Relaxed structures from a DFT study of an In dangling bond (backed by two As and one O) near the interface of Al2O3 on In-terminated InAs(001)

They can include metastable forms and reference structures, such as a clean host or a free molecule. Learned potentials proposed many of the starting structures, and made any amorphous part.

A periodic cell (Al62As40HIn48O104, charge -1), relaxed in r2SCAN:
255
Lattice="12.2171 0 0 0 12.2171 0 -0.1269 -0.2775 28.9809" pbc="T T T"
In 3.414 5.558 0.105
O 10.419 10.366 0.132
In 2.668 0.376 0.374
In 6.489 8.865 0.5
In 9.313 0.032 0.631
In 6.214 2.946 0.67
In 12.14 9.192 0.733
As 1.527 4.443 1.574
As 4.592 7.478 1.624
As 10.925 1.654 1.834
As 7.758 4.731 1.773
As 10.616 7.334 1.782
As 1.644 10.708 1.922
As 7.609 10.739 1.946
As 4.553 1.447 1.962
In 0.152 6.037 3.23
In 3.023 3.092 3.316
In 9.284 3.122 3.273
In 6.118 6.111 3.329
In 9.199 9.047 3.264
In 3.146 9.054 3.292
In 0.048 0.007 3.408
In 6.113 0.004 3.5
As 10.702 10.608 4.837
As 1.569 1.536 4.92
As 7.725 1.577 4.864
As 4.594 4.563 4.869
As 10.801 4.582 4.859
As 1.585 7.576 4.854
As 7.639 7.62 4.877
As 4.601 10.587 4.907
In 9.183 6.053 6.347
In 9.172 -0.061 6.367
In -0.011 3.003 6.427
In 6.113 3.011 6.391
In 3.069 6.061 6.43
In 0.015 9.09 6.37
In 3.057 12.151 6.389
In 6.134 9.101 6.453
As 4.587 1.458 7.925
As 10.665 1.466 7.937
As 7.639 4.548 7.912
As 10.677 7.565 7.92
As 1.513 10.634 7.914
As 1.513 4.526 7.961
As 4.613 7.564 7.976
As 7.633 10.664 7.965
In -0.039 -0.082 9.436
In 3.016 2.948 9.45
In 9.111 2.99 9.447
In 3.073 9.135 9.428
In 6.076 -0.051 9.509
In 6.108 6 9.506
In 12.136 5.998 9.48
In 9.13 9.067 9.456
As 1.53 7.555 10.867
As 1.46 1.437 10.998
As 7.58 1.52 11.032
As 4.56 4.423 10.997
As 7.623 7.535 11.036
As 10.657 10.61 10.96
As 4.511 10.667 11.046
As 10.607 4.452 11.066
In 2.968 5.98 12.398
In 0.067 9.097 12.39
In 9.114 -0.072 12.46
In 6.026 9.048 12.508
In 2.94 -0.037 12.6
In 12.105 2.857 12.574
In 9.125 6.022 12.632
In 6.013 2.942 12.657
As 4.378 7.536 13.927
As 10.861 7.552 13.899
As 7.502 10.703 13.936
As 1.467 4.438 13.984
As 1.336 10.68 14.075
As 10.62 1.284 14.184
As 4.453 1.409 14.245
As 7.448 4.565 14.214
In 9.187 9.158 15.152
In 8.728 2.612 15.4
In -0.007 5.941 15.507
In 2.89 9.159 15.516
In 3.149 3.264 15.6
H 8.19 7.727 15.591
In 5.669 5.988 15.66
In 5.862 11.863 15.711
In 11.88 11.819 15.895
O 7.17 1.336 16.083
O 4.704 10.078 16.164
O 10.951 9.939 16.287
O 3.979 4.981 16.571
O 10.792 5.124 16.65
O 6.363 7.519 16.941
O 1.338 6.629 17.03
O 3.746 7.649 17.136
O 1.311 0.015 17.215
Al 5.12 8.721 17.224
O 8.223 9.8 17.274
O 2.306 2.598 17.401
O 9.057 2.704 17.431
O 1.702 9.542 17.47
O 9.681 7.708 17.585
Al 7.9 8.071 17.619
O 11.44 1.388 17.672
Al 9.715 5.917 17.688
Al 2.992 6.061 17.654
Al 7.165 1.275 17.836
O 8.076 5.276 17.799
Al 10.706 9.159 17.843
O 5.948 0.004 17.989
Al 0.923 1.569 17.984
Al 1.278 8.003 18.142
Al 1.851 11.045 18.375
O 8.615 0.437 18.452
Al 8.615 10.92 18.546
Al 9.997 1.699 18.647
Al 8.205 3.729 18.57
O 5.681 9.539 18.641
O 6.714 2.74 18.755
O 10.368 10.61 18.804
O 11.95 8.424 18.926
O 2.561 4.809 19.026
Al 5.068 11.141 19.039
O 3.391 11.331 19.005
Al 2.821 3.063 19.058
O 2.405 7.291 19.294
O 9.94 5.84 19.435
O 7.544 7.636 19.354
O 5.476 5.067 19.46
O 1.532 1.974 19.659
O 0.75 11.411 19.845
O 9.158 2.955 19.881
O 11.658 3.45 19.925
Al 6.335 6.442 19.929
O 8 10.157 19.97
O 4.184 2.571 20.107
Al 5.747 3.478 20.067
Al 11.176 11.431 20.13
Al 6.534 9.093 20.241
O 10.599 0.869 20.253
Al 11.091 4.968 20.424
O 0.164 6.176 20.35
O 5.231 7.752 20.395
Al 1.839 5.591 20.481
Al 3.514 7.82 20.549
Al 11.596 7.794 20.589
Al 9.013 6.564 20.799
O 5.532 10.695 20.806
O 9.851 8.103 20.984
Al 0.533 2.706 21.068
Al 1.569 -0.173 21.349
Al 9.942 2.209 21.296
O 7.422 6.031 21.288
O 2.948 9.32 21.264
Al 8.892 9.687 21.448
O 3.018 6.439 21.527
O 10.579 10.478 21.506
O 3.312 -0.038 21.637
O 6.651 3.536 21.602
O 1.512 4.157 21.611
O 5.868 1.02 21.659
Al 4.149 1.571 21.66
O 10.09 5.445 21.822
O 0.258 8.237 21.997
O 7.324 8.768 21.987
Al 4.073 10.536 21.96
O 0.953 1.267 22.075
O 8.249 11.151 22.335
Al 6.545 11.675 22.274
O 8.719 1.683 22.44
O 11.254 2.731 22.381
O 0.837 10.853 22.441
Al 6.972 2.115 22.634
Al 1.649 9.256 22.554
Al 7.007 5.108 22.749
O 3.743 2.653 22.93
O 5.201 5.133 23.017
Al 3.947 6.375 23.008
Al 11.408 10.708 23.068
O 4.794 7.875 23.208
O 5.338 10.838 23.214
Al 1.324 4.525 23.374
Al 8.925 0.161 23.465
O 10.809 0.161 23.457
Al -0.082 1.542 23.524
O -0.021 5.62 23.482
Al 6.509 8.142 23.459
O 8.43 4.384 23.564
Al 10.298 5.165 23.604
O 2.995 10.272 23.619
O 7.088 0.533 23.787
Al -0.067 7.455 23.803
Al 4.688 3.689 23.921
O 1.75 8.109 23.88
O 7.167 6.588 24.049
O 2.72 5.486 24.051
O 6.223 2.79 24.16
O 11.447 9.316 24.152
O 0.861 3.08 24.282
O 10.29 6.819 24.329
Al 4.22 11.228 24.476
O 8.903 11.369 24.975
O 4.375 0.616 25.054
O 0.664 0.748 25.066
Al 2.676 9.057 25.084
O 6.637 9.073 25.054
Al 8.393 3.624 25.158
O 10.193 4.047 25.175
Al 6.427 1.258 25.33
O 4.439 4.515 25.561
Al 3.278 5.866 25.734
O 0.165 7.441 25.709
Al 7.513 10.483 25.671
Al 7.3 6.255 25.816
O 3.625 7.645 25.784
O 4.177 10.087 25.83
O 8.138 1.993 25.85
Al 1.166 2.306 25.851
Al 11.869 9.22 25.912
O 1.369 9.971 25.918
O 7.138 4.49 26.123
Al 10.447 6.847 26.085
Al 0.727 11.626 26.247
O 6.397 11.738 26.213
Al 5.245 8.403 26.254
O 11.355 10.896 26.342
Al 9.752 11.45 26.534
Al 3.982 1.357 26.615
O 2.682 2.429 26.61
O 5.558 2.18 26.696
O 8.854 6.324 26.671
O 5.982 6.902 26.707
Al 5.573 3.952 26.775
Al 10.886 3.992 26.81
O 10.488 8.443 26.88
O -0.032 2.854 27.044
O 2.231 5.666 27.13
O 8.505 10.26 27.125
Al 5.069 10.995 27.142
O 11.405 5.65 27.165
Al 0.718 6.623 27.229
O 9.732 0.565 27.622
Al 8.697 1.995 27.582
O 1.187 0.16 27.701
O 5.56 9.438 27.742
O 4.067 0.011 27.793
O 9.502 3.566 27.8
Al 9.331 9.039 28.08
O 5.007 4.209 28.416
O 0.89 7.851 28.379
O 7.607 1.514 28.844
In 8.895 5.811 28.801
O 8.204 7.895 28.79
In 0.531 1.997 28.967

A periodic cell (Al62As40HIn48O104, charge +1), relaxed in r2SCAN:
255
Lattice="12.2171 0 0 0 12.2171 0 -0.1269 -0.2775 28.9809" pbc="T T T"
In 3.345 5.47 0.033
O 10.362 10.306 0.185
In 2.776 0.045 0.373
In 6.418 8.765 0.429
In 6.167 2.886 0.583
In 9.171 12.163 0.577
In 12.067 9.1 0.709
As 1.505 4.192 1.453
As 4.53 7.368 1.574
As 7.704 4.662 1.717
As 10.568 7.233 1.75
As 4.46 1.411 1.881
As 10.819 1.445 1.906
As 1.57 10.587 1.942
As 7.52 10.626 1.916
In 0.054 5.824 3.14
In 9.143 8.957 3.229
In 2.965 2.997 3.344
In 9.213 3.098 3.251
In 6.071 6.023 3.288
In 3.138 8.929 3.27
In 6.006 12.107 3.434
In 0.038 12.1 3.484
As 1.528 7.406 4.727
As 7.658 1.476 4.756
As 4.565 4.476 4.83
As 7.596 7.526 4.835
As 10.653 10.484 4.816
As 1.544 1.442 4.937
As 10.759 4.468 4.856
As 4.543 10.49 4.887
In 9.143 5.984 6.329
In -0.008 8.942 6.314
In 9.12 12.078 6.315
In 6.099 2.922 6.352
In 12.177 2.909 6.443
In 3.031 5.978 6.389
In 6.115 9.018 6.424
In 3.04 12.056 6.409
As 4.585 1.378 7.897
As 10.617 1.369 7.899
As 1.498 4.445 7.928
As 7.617 4.458 7.873
As 4.582 7.483 7.923
As 10.662 7.468 7.894
As 1.477 10.513 7.861
As 7.613 10.587 7.922
In 3.021 2.886 9.426
In 9.096 2.917 9.432
In 9.126 9.002 9.425
In 3.065 9.061 9.402
In 12.153 12.036 9.393
In 6.088 5.929 9.469
In 12.132 5.911 9.467
In 6.085 12.098 9.494
As 1.537 7.47 10.832
As 1.443 1.365 10.935
As 10.649 10.533 10.94
As 7.588 1.446 11.021
As 4.558 4.361 10.975
As 10.604 4.375 11.041
As 7.611 7.47 10.985
As 4.517 10.595 11.004
In 0.053 8.989 12.347
In 2.988 5.935 12.395
In 2.977 -0.059 12.537
In 6.04 8.993 12.492
In 9.129 12.079 12.466
In 12.123 2.794 12.557
In 6.03 2.893 12.638
In 9.126 5.971 12.592
As 4.406 7.488 13.923
As 10.843 7.496 13.89
As 7.506 10.647 13.928
As 1.454 4.419 13.963
As 1.423 10.561 13.97
As 10.666 1.212 14.182
As 4.462 1.375 14.208
As 7.48 4.518 14.184
In 9.2 9.125 15.167
In 8.769 2.563 15.37
In 3.182 3.27 15.537
In 0.006 5.931 15.522
In 2.93 9.12 15.531
H 8.225 7.685 15.632
In 5.746 5.978 15.655
In 12.006 11.651 15.729
In 5.884 11.855 15.71
O 7.186 1.309 16.008
O 4.733 10.07 16.139
O 10.984 9.887 16.273
O 4.006 4.996 16.524
O 10.891 5.112 16.756
O 1.377 6.697 16.999
O 6.379 7.525 16.95
O 1.174 0.06 17.235
O 3.762 7.688 17.163
Al 5.156 8.744 17.232
O 2.358 2.611 17.349
O 8.273 9.786 17.283
O 8.906 2.653 17.419
O 1.723 9.614 17.483
Al 3.02 6.083 17.589
O 9.727 7.715 17.609
Al 7.938 8.046 17.621
Al 9.782 5.934 17.738
Al 7.228 1.344 17.779
O 11.429 1.75 17.793
O 8.13 5.327 17.786
O 5.982 0.058 17.943
Al 0.9 1.671 17.936
Al 10.719 9.185 17.865
Al 1.307 8.061 18.139
Al 1.831 11.128 18.399
O 8.625 0.448 18.457
Al 8.636 10.939 18.541
Al 8.177 3.776 18.556
O 5.684 9.598 18.637
Al 9.949 1.744 18.707
O 6.684 2.785 18.731
O 10.399 10.655 18.81
O 11.98 8.458 18.936
Al 2.901 3.133 18.973
O 2.587 4.875 18.979
Al 5.079 11.218 19.001
O 3.398 11.439 18.96
O 2.39 7.354 19.337
O 7.552 7.681 19.359
O 5.495 5.128 19.455
O 9.975 5.876 19.488
O 1.558 2.126 19.606
O 9.154 3.034 19.856
Al 6.34 6.503 19.949
O 0.752 11.521 19.891
O 8.013 10.208 19.976
O 4.195 2.637 20.096
Al 5.764 3.533 20.057
Al 6.546 9.158 20.233
Al 11.159 11.514 20.155
O 10.579 0.938 20.314
O 11.509 3.403 20.435
Al 1.914 5.706 20.448
O 0.198 6.195 20.371
O 5.244 7.826 20.417
Al 11.097 5.049 20.538
Al 11.624 7.841 20.598
Al 3.527 7.916 20.554
Al 9.026 6.628 20.834
O 5.527 10.783 20.782
Al 0.777 2.799 21.041
O 9.877 8.163 20.98
Al 10.05 2.403 21.347
O 7.432 6.082 21.296
O 2.949 9.405 21.281
Al 1.502 -0.067 21.425
O 3.077 6.523 21.535
Al 8.908 9.738 21.452
O 10.583 10.544 21.536
O 3.257 0.077 21.643
O 6.644 3.589 21.601
O 1.648 4.239 21.599
O 5.871 1.084 21.678
Al 4.173 1.649 21.653
O 10.077 5.526 21.884
Al 4.059 10.656 21.92
O 0.272 8.283 22.019
O 7.343 8.809 21.979
O 0.813 1.403 22.115
Al 6.56 11.737 22.266
O 8.726 1.7 22.353
O 8.248 11.175 22.363
O 0.822 10.932 22.49
Al 7.017 2.175 22.623
Al 1.647 9.332 22.584
Al 7.048 5.14 22.745
O 3.738 2.721 22.929
O 10.98 2.968 22.877
O 5.249 5.182 23.044
Al 4.013 6.436 23.006
Al 11.396 10.776 23.107
O 5.316 10.926 23.187
O 4.843 7.921 23.295
Al 8.948 0.228 23.431
Al 1.434 4.578 23.376
O 10.826 0.231 23.514
O 0.068 5.63 23.463
Al 6.568 8.175 23.458
Al 12.037 1.697 23.638
O 8.412 4.329 23.554
Al 10.416 4.981 23.59
O 2.965 10.355 23.635
O 7.121 0.585 23.794
Al -0.059 7.456 23.816
Al 4.714 3.733 23.914
O 1.732 8.202 23.927
O 2.787 5.572 24.047
O 7.237 6.619 24.042
O 6.225 2.812 24.186
O 11.441 9.393 24.201
O 0.988 3.154 24.337
O 10.38 6.742 24.333
Al 4.207 11.293 24.453
O 6.69 9.118 25.05
O 8.94 11.43 24.977
O 4.375 0.67 25.072
Al 2.666 9.14 25.122
Al 8.368 3.625 25.151
O 0.631 0.852 25.251
Al 6.438 1.288 25.33
O 10.137 4.071 25.27
O 4.421 4.511 25.573
Al 7.55 10.538 25.648
Al 3.313 5.925 25.731
O 0.199 7.51 25.747
Al 7.325 6.273 25.799
O 3.598 7.706 25.829
O 4.214 10.12 25.783
O 8.133 2.016 25.901
Al 1.211 2.422 25.916
Al 11.89 9.287 25.934
O 1.405 10.097 26.041
O 7.147 4.512 26.147
Al 10.461 6.869 26.073
Al 5.253 8.427 26.189
O 6.417 11.774 26.211
Al 0.716 11.74 26.443
O 11.38 10.941 26.478
Al 9.773 11.517 26.531
Al 3.999 1.378 26.641
O 8.867 6.346 26.678
O 5.974 6.917 26.653
O 5.574 2.188 26.751
O 2.667 2.396 26.795
Al 5.577 3.973 26.769
Al 10.85 4.054 26.857
O 10.485 8.475 26.875
O -0.051 2.924 27.075
O 2.228 5.653 27.095
O 8.518 10.336 27.142
Al 5.101 10.988 27.094
O 11.414 5.693 27.181
Al 0.736 6.643 27.225
Al 8.706 2.01 27.612
O 4.017 -0.051 27.742
O 9.803 0.619 27.654
O 5.553 9.434 27.711
O 9.541 3.559 27.926
O 1.066 0.281 28.034
Al 9.296 9.041 28.052
O 5.001 4.211 28.411
O 0.944 7.788 28.455
O 7.615 1.437 28.849
In 8.866 5.799 28.78
O 8.171 7.884 28.759
In 0.044 1.97 28.945

A periodic cell (Al62As40HIn48O104, charge +1), relaxed in HSE06:
255
Lattice="12.2171 0 0 0 12.2171 0 -0.1269 -0.2775 28.9809" pbc="T T T"
In 3.296 5.459 0.017
O 10.129 10.034 0.018
In 2.693 0.159 0.314
In 11.966 9.113 0.439
In 6.104 2.868 0.467
In 6.291 8.777 0.477
In 9.199 11.886 0.581
In 8.903 6.302 0.86
As 1.421 4.179 1.441
As 4.464 7.321 1.627
As 1.486 10.573 1.784
As 10.742 1.319 1.885
As 4.411 1.451 1.858
As 7.541 4.461 1.988
As 7.438 10.591 1.972
As 10.772 7.489 2.115
In 3.025 8.95 3.212
In 2.896 3 3.328
In 0.132 5.754 3.256
In 9.198 2.917 3.356
In 5.952 6.019 3.419
In 9.078 9.079 3.433
In 0.051 12.059 3.436
In 5.926 12.129 3.431
As 7.581 1.409 4.846
As 1.528 7.425 4.793
As 1.509 1.419 4.925
As 4.464 4.442 4.9
As 10.722 4.415 4.871
As 7.544 7.516 4.898
As 4.465 10.482 4.856
As 10.663 10.563 4.916
In 6.045 2.914 6.397
In 9.119 5.955 6.351
In 12.183 8.938 6.36
In 6.042 9.039 6.433
In 3.003 12.05 6.411
In 9.087 12.085 6.413
In 12.16 2.884 6.456
In 2.999 5.991 6.459
As 4.538 1.362 7.922
As 7.585 4.449 7.896
As 10.628 7.452 7.909
As 1.454 10.518 7.888
As 10.6 1.386 7.95
As 1.459 4.431 7.952
As 4.559 7.495 7.964
As 7.564 10.567 7.953
In 2.992 2.885 9.448
In 9.095 8.989 9.439
In 3.038 9.071 9.43
In 12.136 12.038 9.422
In 9.073 2.929 9.466
In 6.073 5.936 9.489
In 12.101 5.902 9.483
In 6.054 12.099 9.513
As 1.51 7.465 10.835
As 10.624 10.527 10.945
As 1.424 1.368 10.96
As 7.565 1.445 11.031
As 4.538 4.365 10.98
As 7.597 7.466 11.007
As 4.496 10.601 11.023
As 10.582 4.382 11.068
In 0.033 8.986 12.346
In 2.968 5.939 12.394
In 6.034 9.006 12.493
In 9.114 12.082 12.469
In 2.968 -0.046 12.552
In 12.106 2.8 12.573
In 6.018 2.904 12.639
In 9.112 5.977 12.614
As 4.389 7.505 13.903
As 10.835 7.5 13.897
As 7.499 10.652 13.932
As 1.444 4.425 13.965
As 1.421 10.554 13.96
As 10.653 1.212 14.181
As 4.458 1.39 14.21
As 7.468 4.521 14.188
In 9.208 9.144 15.163
In 8.761 2.567 15.375
In 3.177 3.283 15.535
In 0.008 5.942 15.526
In 2.945 9.14 15.523
In 5.727 6.006 15.622
H 8.242 7.702 15.633
In 12.016 11.649 15.708
In 5.886 11.875 15.71
O 7.19 1.318 16.01
O 4.744 10.081 16.121
O 10.982 9.906 16.267
O 4.006 5.015 16.494
O 10.899 5.136 16.758
O 6.389 7.538 16.917
O 1.387 6.713 16.984
O 3.769 7.703 17.136
O 1.16 0.068 17.222
Al 5.167 8.754 17.214
O 2.38 2.61 17.346
O 8.299 9.797 17.277
O 8.915 2.651 17.418
O 1.734 9.625 17.473
Al 3.027 6.1 17.568
O 9.733 7.721 17.602
Al 7.947 8.06 17.599
Al 7.249 1.346 17.779
O 11.449 1.792 17.801
O 8.157 5.325 17.818
Al 9.796 5.945 17.751
O 5.998 0.062 17.931
Al 0.914 1.681 17.932
Al 10.721 9.192 17.854
Al 1.324 8.072 18.128
O 8.648 0.451 18.449
Al 1.839 11.141 18.381
Al 8.655 10.946 18.537
Al 8.2 3.769 18.565
O 5.689 9.612 18.616
Al 9.97 1.749 18.71
O 6.711 2.778 18.744
O 10.414 10.656 18.811
O 11.989 8.456 18.913
O 3.407 11.464 18.924
Al 2.924 3.14 18.967
O 2.61 4.881 18.951
Al 5.084 11.228 18.986
O 2.413 7.362 19.317
O 7.552 7.702 19.327
O 5.531 5.123 19.449
O 10.016 5.897 19.497
O 1.581 2.135 19.595
O 9.192 3.039 19.855
Al 6.368 6.508 19.922
O 0.766 11.533 19.876
O 8.018 10.223 19.965
O 4.216 2.649 20.097
Al 5.791 3.537 20.062
Al 6.555 9.161 20.204
Al 11.174 11.516 20.153
O 10.599 0.94 20.309
O 0.224 6.187 20.349
Al 1.936 5.707 20.419
O 5.258 7.825 20.375
O 11.528 3.402 20.481
Al 11.123 5.049 20.547
Al 3.548 7.919 20.547
Al 11.629 7.828 20.568
Al 9.058 6.627 20.844
O 5.53 10.798 20.764
Al 0.813 2.802 21.032
O 9.887 8.17 20.968
O 7.458 6.091 21.271
O 2.968 9.42 21.255
Al 1.522 -0.055 21.406
Al 10.079 2.4 21.357
Al 8.911 9.743 21.435
O 3.089 6.517 21.506
O 10.588 10.547 21.53
O 3.276 0.1 21.625
O 6.676 3.592 21.6
O 1.697 4.234 21.573
O 5.909 1.101 21.672
Al 4.212 1.659 21.65
O 10.104 5.535 21.884
O 7.343 8.817 21.948
Al 4.071 10.671 21.918
O 0.288 8.278 21.978
O 0.819 1.406 22.099
Al 6.581 11.749 22.236
O 8.753 1.687 22.347
O 8.255 11.177 22.354
Al 1.649 9.34 22.524
O 0.835 10.937 22.458
Al 7.06 2.186 22.624
Al 7.077 5.158 22.73
O 10.971 2.973 22.922
O 3.825 2.712 22.95
O 5.275 5.185 23.012
Al 4.025 6.419 22.969
Al 11.413 10.773 23.093
O 4.824 7.921 23.202
O 5.342 10.952 23.167
Al 8.969 0.214 23.436
Al 1.478 4.579 23.351
O 0.11 5.617 23.425
Al 6.537 8.164 23.399
O 10.842 0.222 23.505
O 8.447 4.35 23.531
Al 12.055 1.698 23.632
Al 10.428 4.977 23.589
O 3 10.406 23.611
O 7.148 0.602 23.799
Al -0.004 7.438 23.787
Al 4.782 3.751 23.92
O 1.767 8.239 23.866
O 2.825 5.572 24.037
O 7.235 6.636 24.004
O 6.332 2.872 24.216
O 11.487 9.383 24.176
O 1.045 3.144 24.282
O 10.452 6.745 24.301
Al 4.252 11.327 24.443
O 6.59 9.104 24.979
O 8.934 11.372 24.954
O 4.493 0.695 25.073
Al 8.325 3.646 25.131
Al 2.68 9.182 25.068
O 0.639 0.879 25.223
Al 6.487 1.296 25.345
O 10.067 4.156 25.326
Al 7.502 10.493 25.545
O 4.495 4.55 25.555
Al 3.368 5.959 25.715
O 0.325 7.495 25.695
Al 7.344 6.422 25.791
O 3.577 7.752 25.785
O 4.217 10.165 25.777
O 8.164 2.036 25.919
Al 1.284 2.438 25.869
Al 11.991 9.278 25.888
Al 10.485 6.914 26.03
O 1.44 10.138 26.02
O 7.272 4.643 26.203
Al 5.216 8.449 26.165
O 6.461 11.756 26.233
O 11.398 10.92 26.425
Al 0.693 11.776 26.415
Al 9.726 11.232 26.535
Al 4.08 1.409 26.628
O 5.885 6.906 26.583
O 8.79 7.054 26.568
O 2.739 2.395 26.732
O 5.631 2.262 26.751
Al 5.662 4.074 26.767
Al 10.884 4.038 26.852
O 10.744 8.455 26.949
O 8.462 10.001 26.94
O 0.094 3.04 27.011
O 2.273 5.656 27.07
O 11.369 5.71 27.124
Al 5.112 11.001 27.098
Al 0.739 6.602 27.187
Al 8.738 1.848 27.615
O 4.046 -0.012 27.743
O 9.604 0.305 27.679
O 5.515 9.426 27.716
Al 9.129 8.592 27.77
O 0.974 0.355 27.999
O 9.914 3.121 27.996
O 5.013 4.257 28.401
O 0.951 7.605 28.541
O 7.573 1.495 28.845
In 11.952 2.051 28.835
O 8.028 7.726 28.941
